Simulation summary

Pd5Si2 [C2/c] by optPBE-vdW → density of states within about 0.4 eV of the Fermi energy 0.338 states/eV per atom
orthorhombic BaSi2, +0.75% biaxial strain in the (010) plane by DFT-r2SCAN → average electron effective mass 0.41 mₑ
Sb2Al3PAs4 [Imm2] by DFT-r2SCAN → atomic volume 26.3 Å³/atom
ordered In0.5Ga0.5S [P3m1] by rev-vdW-DF2 → elastic constant C13 11.68 GPa, elastic constant C33 35.63 GPa, elastic constant C44 10.75 GPa, Hill-averaged Poisson ratio 0.248